DFT results

When Co substituting for Al at the (112)[1-10] symmetric tilt grain boundary in θ-CuAl2 (1.21 solute atoms per nm²) is calculated with RPBE (remark: not checked against measurements; may include another fault beside the boundary; a lower structure may exist; a lower, rearranged form isn't counted), the segregation energy from the same sort of site in bulk CuAl2 (negative if bound) (most stable site) is -1.20 eV.